Relaxed structures from a DFT study of a Ga vacancy near the interface of SiO2 on GaN(1-100)

They can include metastable forms and reference structures, such as a clean host or a free molecule. Learned potentials proposed many of the starting structures, and made any amorphous part.

A periodic cell (Ga79H4N80O70Si35, charge +3), relaxed in HSE06:
268
Lattice="12.7344 0 0 0 10.3688 0 -0.7418 0.9081 25.2844" pbc="T T T"
N 10.903 4.688 0.426
Ga 10.916 2.725 0.632
N 4.577 4.84 0.649
Ga 10.939 7.942 0.636
Ga 1.41 8.06 0.59
N 1.462 10.044 0.63
Ga 1.404 2.787 0.733
N 7.711 4.591 0.718
N 1.416 4.738 0.665
Ga 7.738 8.029 0.686
N 10.861 9.887 0.668
Ga 4.604 2.89 0.815
Ga 4.559 8.062 0.789
N 4.63 10.016 0.837
N 7.716 9.994 0.932
Ga 7.762 2.695 1.022
Ga 12.505 5.44 1.366
Ga 12.519 0.242 1.5
Ga 9.319 5.366 1.462
Ga 6.172 5.434 1.638
Ga 2.981 5.492 1.584
N 9.355 7.305 1.641
N 12.554 7.377 1.599
Ga 9.367 0.216 1.733
Ga 2.997 0.284 1.689
N 2.992 2.235 1.707
N 12.494 2.191 1.669
N 2.925 7.429 1.678
N 6.169 7.376 1.69
Ga 6.152 0.269 1.838
N 9.461 2.161 1.845
N 6.12 2.206 1.863
N 12.53 4.775 3.342
N 2.967 4.822 3.445
N 9.343 4.764 3.433
Ga 9.323 8.008 3.448
Ga 12.565 8.047 3.405
N 12.514 10 3.405
Ga 12.508 2.822 3.498
Ga 2.977 2.865 3.507
N 6.164 4.814 3.506
Ga 2.957 8.039 3.489
Ga 6.151 8.011 3.511
N 2.967 9.992 3.511
Ga 9.4 2.819 3.637
Ga 6.145 2.865 3.618
N 9.366 9.949 3.553
N 6.152 9.955 3.623
Ga 10.951 5.553 3.936
Ga 1.367 5.465 4.323
Ga 7.765 0.236 4.449
Ga 10.964 0.19 4.448
Ga 1.363 0.257 4.368
N 1.357 2.213 4.39
Ga 4.551 5.458 4.387
Ga 7.762 5.454 4.38
N 1.357 7.402 4.417
N 4.543 7.398 4.431
N 7.768 7.385 4.427
N 10.962 7.362 4.381
Ga 4.542 0.256 4.458
N 4.537 2.21 4.471
N 7.777 2.195 4.46
N 10.949 2.191 4.804
Ga 1.279 2.83 6.192
Ga 7.848 2.823 6.248
N 1.336 4.785 6.181
N 4.556 4.79 6.229
N 7.78 4.777 6.226
Ga 10.96 7.936 6.234
Ga 1.396 8.061 6.234
Ga 7.735 8.051 6.243
N 10.954 9.845 6.226
N 1.35 10.007 6.221
N 10.946 2.666 6.252
Ga 4.548 2.834 6.274
Ga 4.548 8.04 6.264
N 4.545 9.991 6.283
N 7.779 9.991 6.283
N 9.684 2.188 6.992
N 12.193 2.193 6.977
N 2.884 2.216 7.13
N 6.223 2.213 7.148
Ga 2.992 5.443 7.144
Ga 9.422 10.567 7.129
Ga 12.474 10.566 7.135
Ga 6.119 5.434 7.159
N -0.186 7.388 7.213
N 2.947 7.391 7.193
N 6.154 7.381 7.161
N 9.359 7.372 7.166
Ga 2.941 10.624 7.172
Ga 6.157 10.62 7.17
Ga 0.082 5.545 7.334
Ga 9.045 5.544 7.357
Ga 12.433 2.825 8.929
Ga 2.943 2.843 8.963
Ga 6.172 2.846 8.984
Ga 9.409 2.824 8.977
N -0.247 4.779 8.991
N 2.942 4.804 8.96
N 6.174 4.803 8.984
N 9.364 4.77 9.01
Ga 6.139 8.023 9.015
Ga 9.377 8.055 9.03
N -0.216 9.99 8.973
N 2.948 9.979 8.985
N 6.146 9.97 8.975
N 9.362 9.998 8.967
Ga 2.956 8.036 9.066
Ga -0.18 8.054 9.105
N 1.312 2.19 9.783
N 4.561 2.193 9.832
N 7.785 2.22 9.871
N 10.93 2.203 9.94
Ga 4.554 5.449 9.889
N 7.772 7.357 9.85
Ga 1.374 10.588 9.936
Ga 4.548 10.595 9.909
Ga 7.736 10.628 9.867
Ga 10.944 10.613 9.931
Ga 7.734 5.41 9.997
Ga 10.926 5.442 9.993
Ga 1.398 5.465 9.959
N 4.548 7.394 9.968
N 10.953 7.383 9.955
N 1.394 7.404 10.071
Ga 1.347 2.861 11.615
Ga 4.548 2.843 11.656
N 1.35 4.822 11.721
N 4.554 4.8 11.669
Ga 7.77 8.04 11.658
N 1.372 9.935 11.743
N 4.528 9.956 11.711
N 7.725 9.984 11.651
N 10.944 9.954 11.723
Ga 7.722 2.827 11.796
Ga 10.938 2.856 11.801
N 7.784 4.767 11.803
N 10.901 4.801 11.803
Ga 10.959 8.009 11.812
Ga 4.568 8.023 11.859
Ga 1.415 8.022 12.058
N 2.931 2.219 12.467
N -0.174 2.146 12.598
N 9.333 2.145 12.625
N 6.247 7.326 12.593
N 9.315 7.421 12.647
Ga 9.32 10.581 12.601
N 6.099 2.135 12.678
Ga 2.984 5.408 12.672
Ga 6.133 5.374 12.67
Ga -0.206 10.55 12.705
Ga 6.131 10.541 12.657
Ga 2.957 10.612 12.71
Ga -0.217 5.373 12.777
Ga 9.336 5.445 12.842
N -0.244 7.322 12.911
N 3.09 7.365 13.092
H 9.346 2.421 13.609
Si 2.887 2.837 14.134
O 2.881 4.42 14.143
Si 0.033 2.749 14.25
O -0.181 4.328 14.247
O 5.978 4.383 14.166
O 6.09 9.524 14.161
O 9.141 9.77 14.182
H 2.879 10.255 14.185
Si 5.761 2.813 14.312
Si 6.364 7.957 14.253
Si 9.206 8.179 14.267
O -0.224 9.608 14.257
Si 12.148 8.078 14.537
O 9.464 5.027 14.591
O 1.507 2.265 14.744
O 4.272 2.304 14.746
O 5.2 7.054 14.908
Si 3.629 7.478 14.909
O 7.818 7.589 14.878
O 10.599 7.756 14.928
O 11.641 1.919 15.039
O 6.666 2.122 15.412
O 3.706 8.911 15.682
O 2.84 6.436 15.836
O 0.159 7.382 15.765
Si 9.347 4.695 16.171
O 7.89 4.101 16.477
Si 11.359 2.282 16.595
O 10.387 3.538 16.585
Si 7.256 2.675 16.816
O 8.229 1.455 17.141
O 0.032 2.692 17.251
O 9.574 5.866 17.252
Si 3.892 9.155 17.302
O 10.757 1.018 17.385
Si 0.089 7.573 17.395
Si 2.776 6.399 17.478
O 0.389 9.146 17.598
O 2.78 10.277 17.646
O 1.236 6.568 17.93
O 6.273 2.941 18.047
O 3.621 7.693 17.955
O 5.277 9.618 18.017
O 3.412 5.081 18.146
Si 9.352 1.059 18.189
O 11.463 7.265 18.177
Si 1.432 9.978 18.494
Si 10.099 6.531 18.624
Si 0.429 2.493 18.806
O 9.041 10.008 18.805
O 0.808 0.957 19.072
O 1.635 3.46 19.115
O 8.933 7.504 19.158
O 9.412 2.217 19.319
Si 3.093 4.019 19.338
O 4.144 2.809 19.39
Si 5.726 2.557 19.508
Si 5.63 9.85 19.61
O 11.939 2.926 19.744
O 1.841 9.002 19.691
O 6.04 1.023 19.84
Si 8.551 8.898 19.849
O 10.422 5.585 19.924
O 6.941 8.989 20.059
Si 10.59 2.386 20.416
O 4.316 9.567 20.538
O 6.386 3.427 20.717
O 3.12 4.687 20.802
Si 2.921 8.79 20.848
O 10.888 0.919 20.992
O 3.306 7.248 20.961
O 8.159 5.333 21.18
O 5.474 5.827 21.246
O 9.42 9.098 21.226
Si 9.756 5.063 21.305
O 10.08 3.486 21.48
Si 6.682 4.783 21.526
Si 3.874 5.885 21.525
O 12.058 8.992 21.793
Si 10.708 9.909 21.795
O 2.068 9.186 22.159
O 10.341 5.747 22.703
Si 0.586 9.3 22.787
O 3.495 5.772 23.119
O 0.308 10.88 23.147
O 6.693 4.655 23.165
O 10.529 10.4 23.333
O 2.627 0.934 23.881
O 5.454 11.113 23.923
O 8.227 11.055 23.851
O 8.272 6.586 24.007
Si 9.881 6.446 24.077
Si 6.894 5.817 24.244
O 5.641 6.808 24.181
O 0.555 8.436 24.16
Si 9.763 1.033 24.29
Si 1.086 1.305 24.273
O 10.12 2.591 24.423
O 0.743 2.857 24.421
Si 4.043 6.612 24.36
O 10.463 7.886 24.4
Si 4.043 1.326 24.509
O 3.478 8.087 24.532
H 7.073 8.733 24.462
Si 6.888 1.198 24.568
O 4.112 2.915 24.571
O 7.044 2.762 24.741
H 0.733 5.94 24.97

A periodic cell (Ga79H4N80O70Si35, charge +3), relaxed in HSE06:
268
Lattice="12.7344 0 0 0 10.3688 0 -0.7418 0.9081 25.2844" pbc="T T T"
N 10.935 4.707 0.426
Ga 10.951 2.748 0.609
Ga 1.48 2.814 0.646
N 1.452 4.764 0.637
N 4.626 4.845 0.647
Ga 10.968 7.952 0.635
Ga 1.443 8.065 0.586
N 1.507 10.051 0.609
N 7.761 4.608 0.73
Ga 7.778 8.033 0.7
N 10.896 9.902 0.663
Ga 4.673 2.898 0.816
Ga 4.599 8.067 0.793
N 4.676 10.022 0.839
N 7.758 10 0.943
Ga 7.811 2.712 1.022
Ga 12.534 5.463 1.379
Ga 12.562 0.24 1.472
Ga 9.375 5.386 1.509
N 12.57 2.193 1.573
Ga 6.217 5.439 1.65
Ga 3.022 5.502 1.565
N 9.389 7.327 1.649
N 12.586 7.402 1.591
Ga 9.408 0.219 1.742
Ga 3.037 0.293 1.673
N 3.042 2.245 1.67
N 2.959 7.438 1.672
N 6.204 7.381 1.7
Ga 6.195 0.276 1.846
N 6.185 2.214 1.893
N 9.513 2.169 1.858
Ga -0.044 2.885 3.326
N 12.587 4.808 3.297
N 3.018 4.828 3.422
N 9.378 4.795 3.437
Ga 12.562 8.019 3.413
N 12.533 10.008 3.402
Ga 3.062 2.876 3.463
N 6.202 4.812 3.518
Ga 2.984 8.046 3.483
Ga 6.184 8.012 3.52
Ga 9.378 7.973 3.473
N 2.998 10.001 3.496
Ga 9.402 2.882 3.618
N 6.186 9.963 3.63
N 9.406 9.96 3.572
Ga 6.213 2.867 3.658
Ga 11.009 5.398 4.21
Ga 1.393 0.256 4.35
N 1.431 2.22 4.344
Ga 1.419 5.481 4.299
Ga 11.004 0.195 4.443
Ga 7.794 5.441 4.407
Ga 4.585 5.462 4.393
N 10.988 7.324 4.421
N 1.383 7.416 4.405
N 4.566 7.403 4.428
N 7.794 7.381 4.441
Ga 7.795 0.234 4.47
Ga 4.568 0.257 4.458
N 4.585 2.213 4.473
N 7.866 2.197 4.56
N 11.14 2.336 4.725
N 11.515 2.998 5.876
N 11.295 4.267 5.981
Ga 1.484 2.897 6.12
N 1.41 4.817 6.156
N 4.558 4.8 6.234
Ga 1.365 8.031 6.237
Ga 10.931 7.988 6.244
N 1.323 10.011 6.205
Ga 4.564 2.848 6.279
N 7.774 4.742 6.253
Ga 4.539 8.031 6.263
Ga 7.721 8.034 6.259
N 4.519 9.979 6.275
N 7.724 9.977 6.296
N 10.867 9.971 6.259
Ga 7.833 2.757 6.422
N 12.302 2.352 6.815
N 2.924 2.201 7.14
Ga 2.98 5.468 7.149
Ga 12.462 10.591 7.098
Ga 9.277 0.267 7.203
N 6.139 2.195 7.195
Ga -0.119 5.402 7.165
Ga 6.118 5.423 7.176
N 12.507 7.342 7.173
N 2.936 7.41 7.194
N 6.139 7.373 7.173
N 9.345 7.373 7.174
Ga 2.925 10.608 7.168
Ga 6.102 10.61 7.191
Ga 9.068 5.521 7.345
N -0.258 10.007 8.927
Ga 6.1 2.838 9.027
Ga 9.216 2.779 8.963
Ga 2.914 2.853 8.971
Ga 12.403 2.9 8.96
N 9.312 4.746 9.015
N 2.92 4.808 8.959
N 6.136 4.793 9.005
N 12.467 4.815 8.964
Ga -0.212 8.026 9.048
Ga 6.104 8.012 9.028
Ga 9.333 8.042 9.035
N 2.911 9.983 8.984
N 6.096 9.959 8.994
N 9.295 9.991 9
Ga 2.928 8.039 9.066
N 1.263 2.195 9.762
N 10.849 2.205 9.837
N 4.497 2.187 9.869
Ga 4.517 5.446 9.903
Ga 1.35 5.479 9.914
N 7.736 7.347 9.865
N 10.922 7.385 9.938
Ga 1.329 10.589 9.918
Ga 4.5 10.593 9.93
Ga 7.665 10.623 9.911
Ga 10.902 10.611 9.905
N 7.67 2.208 9.975
Ga 7.696 5.398 10.013
Ga 10.89 5.437 9.965
N 4.511 7.392 9.98
N 1.355 7.418 10.052
Ga 1.305 2.873 11.604
Ga 4.502 2.842 11.687
Ga 10.876 2.858 11.749
N 1.312 4.833 11.689
N 4.517 4.797 11.686
Ga 7.732 8.029 11.672
N 1.327 9.94 11.725
N 4.484 9.954 11.731
N 7.674 9.971 11.684
N 10.903 9.959 11.699
N 7.741 4.769 11.832
N 10.861 4.799 11.776
Ga 10.926 8.01 11.793
Ga 7.655 2.829 11.86
Ga 4.531 8.02 11.869
Ga 1.375 8.023 12.036
N 2.874 2.218 12.471
N 9.299 2.14 12.619
N -0.236 2.151 12.559
N 6.209 7.324 12.607
N 9.29 7.42 12.645
Ga 9.283 10.575 12.598
N 6.037 2.129 12.735
Ga -0.255 5.376 12.744
Ga 2.933 5.41 12.664
Ga 6.088 5.373 12.698
Ga 6.082 10.539 12.69
Ga -0.25 10.553 12.684
Ga 2.903 10.611 12.712
Ga 9.308 5.445 12.841
N -0.28 7.325 12.895
N 3.051 7.364 13.092
H 9.368 2.411 13.602
Si 2.812 2.84 14.134
O 2.799 4.422 14.135
Si -0.037 2.756 14.216
O -0.232 4.335 14.215
O 5.914 4.38 14.195
O 6.056 9.521 14.19
O -0.268 9.614 14.238
O 9.127 9.767 14.183
H 2.804 10.251 14.185
Si 6.334 7.954 14.266
Si 9.184 8.176 14.267
Si 5.683 2.813 14.361
Si 12.12 8.08 14.525
O 9.482 5.037 14.59
O 1.427 2.257 14.719
O 4.185 2.313 14.771
O 5.169 7.049 14.917
Si 3.597 7.474 14.907
O 7.795 7.585 14.876
O 10.576 7.752 14.929
O 11.57 1.94 15.02
O 6.558 2.122 15.484
O 0.147 7.396 15.75
O 3.675 8.909 15.679
O 2.818 6.427 15.837
Si 9.348 4.704 16.168
O 7.89 4.089 16.423
Si 11.348 2.292 16.591
O 10.402 3.569 16.617
Si 7.243 2.69 16.834
O 8.223 1.468 17.134
O 0.043 2.669 17.224
O 9.533 5.873 17.259
Si 3.881 9.152 17.297
O 10.747 1.03 17.383
Si 0.076 7.572 17.382
Si 2.761 6.395 17.477
O 0.384 9.142 17.599
O 2.775 10.276 17.65
O 1.219 6.563 17.922
O 3.605 7.691 17.95
O 5.273 9.606 18.007
O 6.332 3.002 18.109
Si 9.342 1.065 18.186
O 3.404 5.083 18.151
O 11.448 7.26 18.157
Si 1.427 9.971 18.496
Si 10.088 6.53 18.624
Si 0.432 2.486 18.784
O 9.033 10.007 18.79
O 0.801 0.95 19.071
O 1.644 3.443 19.106
O 8.935 7.507 19.176
O 9.402 2.209 19.33
Si 3.097 4.015 19.34
O 4.161 2.817 19.389
Si 5.742 2.564 19.537
Si 5.631 9.846 19.599
O 11.933 2.935 19.702
O 1.839 8.996 19.693
O 6.043 1.018 19.822
O 10.424 5.586 19.922
Si 8.554 8.908 19.851
O 6.942 8.992 20.059
Si 10.602 2.387 20.403
O 4.319 9.565 20.528
O 6.384 3.395 20.781
O 3.124 4.678 20.808
Si 2.931 8.774 20.837
O 3.33 7.234 20.936
O 10.925 0.922 20.973
O 8.172 5.31 21.193
O 9.43 9.123 21.222
Si 9.773 5.06 21.31
O 5.491 5.808 21.252
O 10.11 3.485 21.478
Si 3.89 5.876 21.523
Si 6.696 4.768 21.556
O 12.072 8.987 21.79
Si 10.731 9.919 21.785
O 2.088 9.15 22.16
O 10.363 5.749 22.704
Si 0.606 9.282 22.781
O 3.522 5.784 23.12
O 0.356 10.868 23.131
O 6.712 4.662 23.194
O 10.569 10.424 23.322
O 2.687 0.924 23.867
O 5.503 11.11 23.926
O 8.262 11.051 23.853
O 8.301 6.603 23.994
Si 9.907 6.46 24.078
Si 1.144 1.297 24.245
O 5.678 6.825 24.184
O 0.571 8.428 24.16
Si 9.796 1.045 24.284
Si 6.931 5.836 24.259
O 10.139 2.606 24.411
O 0.821 2.856 24.357
Si 4.083 6.621 24.359
O 10.485 7.904 24.392
Si 4.094 1.323 24.509
O 3.509 8.092 24.537
H 7.098 8.746 24.474
Si 6.932 1.198 24.578
O 4.173 2.912 24.577
O 7.095 2.762 24.753
H 0.762 6 24.953

A periodic cell (Ga79H4N80O70Si35, charge +2, net moment 1 μB), relaxed in HSE06:
268
Lattice="12.7344 0 0 0 10.3688 0 -0.7418 0.9081 25.2844" pbc="T T T"
N 10.934 4.717 0.437
Ga 10.948 2.755 0.634
Ga 10.965 7.957 0.649
Ga 1.435 8.072 0.6
N 1.497 10.061 0.622
Ga 1.462 2.82 0.684
N 7.761 4.611 0.736
N 1.443 4.77 0.661
N 4.621 4.849 0.653
Ga 7.776 8.034 0.71
N 10.89 9.909 0.672
Ga 4.664 2.901 0.83
Ga 4.596 8.069 0.802
N 4.669 10.026 0.847
N 7.753 10.002 0.949
Ga 7.81 2.715 1.042
Ga 12.528 5.466 1.423
Ga 12.553 0.256 1.498
Ga 9.377 5.386 1.537
N 12.557 2.207 1.608
Ga 3.016 5.505 1.581
N 12.583 7.412 1.599
Ga 3.03 0.298 1.688
N 3.037 2.249 1.684
Ga 6.214 5.438 1.661
N 9.386 7.331 1.653
N 2.956 7.442 1.676
N 6.2 7.381 1.704
Ga 9.401 0.225 1.758
Ga 6.19 0.276 1.857
N 6.177 2.214 1.897
N 9.505 2.173 1.873
N 12.575 4.823 3.32
Ga -0.096 2.891 3.39
N 3.015 4.832 3.43
N 9.385 4.798 3.443
Ga 12.553 8.03 3.427
N 12.52 10.023 3.416
Ga 3.043 2.878 3.483
N 6.197 4.806 3.518
Ga 2.98 8.047 3.492
Ga 6.186 8.005 3.531
Ga 9.382 7.971 3.484
N 2.99 10.002 3.505
Ga 9.41 2.88 3.65
N 6.179 9.955 3.635
N 9.402 9.958 3.578
Ga 6.206 2.86 3.666
Ga 11.009 5.395 4.283
Ga 1.412 5.483 4.313
Ga 1.384 0.268 4.361
N 1.422 2.225 4.354
Ga 7.797 5.424 4.41
Ga 4.585 5.455 4.403
N 10.989 7.339 4.422
N 1.382 7.424 4.409
N 4.565 7.397 4.429
N 7.794 7.367 4.439
Ga 7.791 0.217 4.481
Ga 10.987 0.238 4.456
Ga 4.563 0.254 4.465
N 4.576 2.209 4.476
N 7.85 2.179 4.554
N 11.114 2.39 4.724
N 11.356 3.004 5.982
Ga 1.426 2.897 6.14
N 11.111 4.404 6.101
N 7.79 4.717 6.246
N 1.408 4.825 6.161
N 4.573 4.796 6.241
Ga 1.366 8.037 6.244
Ga 10.938 8.003 6.245
N 1.316 10.019 6.213
Ga 4.551 2.845 6.283
Ga 4.549 8.018 6.267
Ga 7.759 7.981 6.273
N 7.732 9.941 6.301
N 4.517 9.968 6.277
N 10.866 9.992 6.265
Ga 7.812 2.744 6.408
N 12.304 2.397 6.859
Ga 12.455 0.256 7.109
N 2.91 2.202 7.135
Ga -0.151 5.399 7.136
Ga 2.981 5.458 7.141
N 9.387 7.285 7.146
Ga 9.271 0.278 7.206
N 6.129 2.172 7.191
Ga 9.323 5.336 7.185
Ga 6.169 5.403 7.169
N 2.942 7.405 7.193
N 6.15 7.355 7.169
N 12.516 7.351 7.173
Ga 2.923 10.611 7.166
Ga 6.109 10.585 7.185
Ga 12.394 2.888 8.918
N -0.253 9.995 8.929
Ga 2.912 2.845 8.962
Ga 6.105 2.819 9.018
Ga 9.226 2.758 8.962
N 9.334 4.716 8.982
N -0.253 4.809 8.957
N 2.928 4.799 8.956
N 6.145 4.771 8.997
Ga -0.207 8.015 9.038
Ga 6.116 7.99 9.017
Ga 9.345 7.982 8.988
N 6.099 9.939 8.992
N 9.301 9.948 8.989
N 2.914 9.974 8.982
Ga 2.934 8.029 9.06
N 1.26 2.188 9.756
N 10.855 2.181 9.842
N 4.499 2.173 9.862
Ga 4.53 5.431 9.886
Ga 10.899 5.408 9.945
Ga 1.351 5.465 9.899
N 7.747 7.326 9.852
N 10.931 7.361 9.931
Ga 1.33 10.584 9.911
Ga 4.505 10.58 9.919
Ga 7.677 10.593 9.897
Ga 10.902 10.587 9.895
N 7.674 2.18 9.967
Ga 7.734 5.374 9.953
N 4.519 7.378 9.974
N 1.364 7.408 10.051
Ga 1.308 2.863 11.588
Ga 4.507 2.83 11.673
Ga 10.883 2.839 11.734
N 1.321 4.824 11.683
N 4.525 4.785 11.675
Ga 7.744 8.008 11.651
N 1.334 9.93 11.722
N 4.49 9.942 11.725
N 10.909 9.941 11.695
N 7.68 9.951 11.676
Ga 7.665 2.815 11.838
N 7.756 4.754 11.799
N 10.87 4.782 11.769
Ga 10.93 7.992 11.774
Ga 4.541 8.008 11.855
Ga 1.38 8.011 12.018
N 2.878 2.211 12.465
N -0.229 2.139 12.559
N 9.305 2.124 12.612
Ga 2.943 5.399 12.649
N 6.219 7.311 12.597
N 9.297 7.404 12.636
Ga 9.288 10.559 12.586
N 6.046 2.117 12.724
Ga -0.248 5.363 12.73
Ga 6.106 5.358 12.664
Ga -0.246 10.539 12.674
Ga 6.091 10.524 12.675
Ga 2.909 10.602 12.702
Ga 9.314 5.426 12.819
N -0.273 7.314 12.888
N 3.061 7.355 13.087
H 9.369 2.396 13.594
Si 2.822 2.836 14.123
O 2.812 4.418 14.128
Si -0.027 2.748 14.207
O -0.226 4.328 14.21
O 5.934 4.376 14.174
O 6.064 9.508 14.181
O -0.265 9.604 14.234
O 9.135 9.752 14.175
H 2.815 10.25 14.179
Si 5.695 2.81 14.341
Si 6.344 7.941 14.251
Si 9.192 8.16 14.253
Si 12.124 8.069 14.51
O 9.471 5.037 14.582
O 1.438 2.258 14.72
O 4.198 2.314 14.764
O 5.178 7.045 14.915
Si 3.606 7.468 14.892
O 7.803 7.575 14.87
O 10.582 7.738 14.922
O 11.585 1.936 15.024
O 6.573 2.131 15.474
O 0.15 7.392 15.744
O 3.679 8.901 15.674
O 2.826 6.425 15.832
Si 9.346 4.712 16.16
O 7.887 4.108 16.439
Si 11.351 2.301 16.587
O 10.396 3.571 16.606
Si 7.239 2.703 16.829
O 8.22 1.485 17.143
O 0.038 2.686 17.232
O 9.545 5.877 17.257
Si 3.886 9.148 17.289
O 10.748 1.043 17.386
Si 0.082 7.573 17.372
Si 2.767 6.396 17.469
O 0.391 9.142 17.593
O 2.781 10.275 17.645
O 1.225 6.565 17.916
O 3.612 7.689 17.948
O 5.276 9.607 18.003
O 6.311 3.007 18.096
O 3.406 5.084 18.148
Si 9.344 1.085 18.191
O 11.457 7.265 18.157
Si 1.433 9.971 18.49
Si 10.093 6.54 18.622
Si 0.434 2.489 18.787
O 9.032 10.031 18.801
O 0.804 0.951 19.062
O 1.65 3.44 19.11
O 8.942 7.526 19.164
O 9.409 2.235 19.329
Si 3.097 4.027 19.346
O 4.164 2.832 19.414
Si 5.745 2.575 19.536
Si 5.633 9.856 19.594
O 11.944 2.939 19.717
O 1.845 8.998 19.689
O 6.048 1.028 19.812
O 10.424 5.605 19.928
Si 8.557 8.921 19.852
O 6.944 9.001 20.056
Si 10.603 2.402 20.41
O 4.319 9.585 20.523
O 6.404 3.404 20.772
O 3.107 4.707 20.805
Si 2.932 8.792 20.842
O 10.912 0.933 20.974
O 3.344 7.257 20.955
O 8.173 5.327 21.194
O 9.431 9.13 21.224
Si 9.775 5.08 21.32
O 5.487 5.804 21.251
O 10.113 3.503 21.481
Si 3.889 5.889 21.533
Si 6.701 4.775 21.561
O 12.072 9.01 21.796
Si 10.726 9.933 21.797
O 2.083 9.181 22.155
O 10.366 5.765 22.712
Si 0.604 9.309 22.791
O 3.519 5.789 23.126
O 0.35 10.894 23.139
O 6.717 4.662 23.195
O 10.56 10.443 23.327
O 2.676 0.937 23.88
O 5.495 11.121 23.933
O 8.255 11.064 23.86
O 8.3 6.598 23.991
Si 9.906 6.467 24.096
O 5.676 6.817 24.18
O 0.576 8.452 24.163
Si 9.788 1.057 24.301
Si 1.133 1.313 24.267
Si 6.933 5.832 24.27
O 10.13 2.619 24.425
O 0.809 2.871 24.383
Si 4.082 6.622 24.371
O 10.473 7.918 24.395
Si 4.085 1.331 24.523
O 3.517 8.098 24.538
H 7.088 8.748 24.482
Si 6.924 1.206 24.591
O 4.162 2.921 24.585
O 7.082 2.77 24.765
H 0.746 5.999 24.975
